Calculated properties

At the LAK on r²SCAN geometries level, a Ga atom (bonded to 4 O; 3.61 Å from the defect) at interstitial H (charge -1; as a hydroxyl; nearest metals Zn at 2.4 Å, Ga at 2.5 Å, Ga at 2.7 Å, Zn at 2.9 Å and Zn at 2.9 Å) in am-InGaZnO₄ (remark: such values missed their lab check; a learned potential made the glass; it may ionize in a larger cell; metals trap two of the electrons, and in HSE06 such forms are almost never as stable as charge +1) shows a quadrupole coupling C_Q of ⁷¹Ga of -15.0 MHz.